- CsMgAs [P4/nmm]: r2SCAN+rVV10 average electron effective mass 0.45 m_0